{"formula": "the reaction Ir(EtCp)(CO)2* + O* → Ir(cyclo[C(CHCH3)CHCHCHCH])(CO)2* + OH* on Ir(111) precovered with 7.4 O per nm²", "case": "1.61 nm² cell", "xc": "harmonic transition-state theory on r²SCAN+rVV10//rev-vdW-DF2", "remark": "the same calculation in rev-vdW-DF2 missed its lab check on clean surfaces' barriers; may be too fast, as any rise to the separated fragments isn't counted", "base-10 logarithm of the per-site forward rate constant in s⁻¹ at 200 °C and unit coverages": 2.1, "base-10 logarithm of the per-site forward rate constant in s⁻¹ at 300 °C and unit coverages": 3.9, "base-10 logarithm of the per-site forward rate constant in s⁻¹ at 400 °C and unit coverages": 5.3}
{"formula": "Ar at the coincidence interface of Mo(110) with bcc Ta(110)", "case": "one solute atom per 0.63 nm², matched at 9:8 surface cells, rotated by 19.5°, Ta strained by 1.1% and 1.1%", "xc": "PBEsol", "remark": "not checked against measurements; an idealized interface, with no sites tried inside the Ta; an atom of the conductor has entered the other material", "E_seg,min (from a bulk Mo substitutional site, negative if bound) [eV]": -1.09}
{"formula": "indium-doped wurtzite GaN (16.7% of cation sites)", "case": "(0001) epitaxial film, biaxial strain of +1%, alloy modelled by one Ga₄₀In₈N₄₈ SQS, spatially uniform P reversal passing through hexagonal BN-like layers", "xc": "r²SCAN+rVV10", "remark": "this method missed its lab check; real films switch at far lower fields", "E_c (intrinsic, max. path slope, forward) [MV/cm]": 40.5, "intrinsic coercive field from max. dE/dP along the path, backward switching [MV/cm]": 40.3}
{"formula": "MgO", "sg": "Fm-3m", "case": "S on O's site, charge +3, spin 1/2, about C1 symmetry, nucleus: O with 6 Mg at 2.10 to 2.17 Å, 2.84 Å from the atom with the most spin", "xc": "PBEsol on HSE06 geometries", "remark": "this charge is never the stable one", "isotropic part of the ¹⁷O hyperfine tensor [MHz]": -6.70, "axial component of the ¹⁷O hyperfine tensor, (A∥ − A_iso)/2 [MHz]": -14.6, "e²qQ/h for ¹⁷O [MHz]": 1.56, "integrated spin magnetization in the atom's Voronoi volume [electrons]": 0.094}
{"formula": "interstitial B at the coincidence interface of Si-terminated CoSi2(111) with N-terminated wurtzite AlN(000-1)", "case": "most stable interstitial site, solute density one per 1.10 nm², cells matched 9:13 at the surfaces, in-plane twist 13.9°, AlN strains 0.7% and 0.7%", "xc": "r²SCAN", "remark": "not checked against measurements; an idealized interface, with no sites tried inside the AlN; it's nearly two separate defects in one place; may depend strongly on the coverage", "segregation energy from its most stable form, which pushes one Co off its site into an interstice, in bulk CoSi2 (negative if bound) [eV]": -1.03}
{"formula": "free-standing graphene sheet with one F atom on it and a V_6 pore (one missing hexagon) whose 6 edge atoms are replaced by N", "xc": "transition-state theory on rev-vdW-DF2 on r²SCAN+rVV10 geometries", "remark": "not checked against measurements; rough, by a factor of ten or more; no tunnelling", "log10 k (k in s⁻¹) for crossing the sheet's penetration barrier at 25 °C, starting from the landing site": 1.5, "log10 k (k in s⁻¹) for crossing the sheet's penetration barrier at 400 °C, starting from the landing site": 8.4}
{"formula": "hydroxyl-covered anatase TiO₂(001) with a terminal OH density of 4.7 × 10¹⁴ cm⁻²", "case": "surface Ti atom (bonded to 6 O; 1.5 Å below the adsorbate-free surface's top heavy atom) beside intact adsorbed ClF3, surface concentration Γ = 0.78 nm⁻²", "xc": "PBEsol ΔSCF on r²SCAN+rVV10 geometries", "remark": "its lab check passed, but had no case like this; the real surface's full reconstruction is left out; partly dissociated, with a bond stretched by over 18%; its calibration, in a metal, may not carry over; less sure for a transition metal in a compound", "Ti 2p3/2 core-level binding energy (CLBE, from the surface's pre-adsorption vacuum level, aligned to one measured peak) [eV]": 463.01}
{"formula": "Sc at the Σ5 (310)[001] symmetric tilt grain boundary in bcc Mo", "case": "substituting for Mo, 3.19 solute atoms per nm²", "xc": "PBEsol + Landauer transport", "remark": "the same calculation in r2SCAN missed its lab check on pure metals' clean boundaries; may not be converged", "added area-specific resistance vs. the undoped boundary [fΩ m²]": 0.314, "specific resistance (resistance × area) [fΩ m²]": 0.951, "mean electron reflection probability [%]": 54.7, "Landauer conductance per unit area [×10¹⁵ S/m²]": 0.5745}